BaGdAuSe3 (Cmcm) by DFT-HSE06 (remark: doubtful: the step to a band edge, which was taken from another method's bands, may not hold here) → theoretical maximum gap around the Fermi energy 1.976 eV, theoretical electronic gap between occupied and empty levels 1.976 eV
RbScHgF6 (P312), O substituting for F, 16.7% O by DFT-PBEsol (remark: doubtful) → theoretical maximum gap around the Fermi energy 2.967 eV